Calculated properties

crystal & symmetry & case & functional & remark & result \\
\hline
monoclinic Ga2Te3 & Cc & I_Te, site 4a at 0.13 0.42 0.36 & r2SCAN+rVV10 with HSE06 band edges & - & (1+/0) defect level above the top of the valence band 1.08 eV; (1+/0) defect level below the bottom of the conduction band 0.27 eV; (0/1-) defect level above the top of the valence band 1.11 eV; (0/1-) defect level below the bottom of the conduction band 0.24 eV \\
orthorhombic Ba2MgBiSb & Cmc2_1 & O_Bi & HSE06 hybrid DFT & - & (1+/0) defect level above the top of the valence band 0.98 eV; (1+/0) defect level below the bottom of the conduction band 0.22 eV \\
monoclinic HfO2 & P2_1/c & Nb_Hf-Mg_Hf associate & HSE06 hybrid DFT & - & (1-/2-) defect level above the top of the valence band 4.28 eV; (1-/2-) defect level below the bottom of the conduction band 1.41 eV; (2-/3-) defect level above the top of the valence band 5.02 eV; (2-/3-) defect level below the bottom of the conduction band 0.66 eV \\
rhombohedral ZnAlSbTe & R3m & Va_Te & HSE06 hybrid DFT & further charges may be stable & (2+/0) defect level above the top of the valence band 0.63 eV; (2+/0) defect level below the bottom of the conduction band 1.42 eV; (0/2-) defect level above the top of the valence band 1.42 eV; (0/2-) defect level below the bottom of the conduction band 0.63 eV \\